AgPtCu (P4/nmm, #129)
functional: LDA
heat of formation: -0.04 eV per atom

LaRu2Ga2B (P4/mmm)
functional: r²SCAN
cell volume per atom: 16.5 Å³/atom